First-principles data

amorphous SiO2 with 4.1 F per nm², RuO4 adsorbed, 1.45 nm² cell, gas at 10 Pa by transition-state theory on ωB97M-V//r²SCAN+rVV10 (remark: not checked against measurements; one patch of a glass that a learned potential made; the slab has a lower form) → log10 of the fractional coverage of physisorbed or chemisorbed intact molecules in equilibrium with the gas at 250 °C, not counting reactions -7.2
amorphous Si₃N₄ with 4.3 NH₂ and 4.3 NH per 100 Å² of surface, bis(ethylcyclopentadienyl)ruthenium adsorbed on a full inhibitor layer of dichlorodimethylsilane (bound by SiMe2Cl2 + H* → SiC2H6Cl* + HCl; 2.6 per nm²), less one molecule per cell,, A = 1.16 nm², P = 10 Pa by transition-state theory on optB88-vdW//r²SCAN+rVV10 (remark: not checked against measurements; one patch of a glass that a learned potential made; the slab has a lower form; with estimated vibrations) → log10 of the fractional coverage of physisorbed or chemisorbed intact molecules in equilibrium with the gas at 250 °C, not counting reactions -4.2
Ru(0001) (clean surface), (cyclopentadienyl)tris(dimethylamido)hafnium adsorbed on a full inhibitor layer of butanethiol (bound by BuSH → C4H9S* + ½ H2; 5.7 per nm²), less one molecule per cell,, A = 1.57 nm², P = 10 Pa by transition-state theory on r²SCAN+rVV10 (remark: not checked against measurements; with estimated vibrations) → log10 of the fractional coverage of physisorbed or chemisorbed intact molecules in equilibrium with the gas at 250 °C, not counting reactions -9.0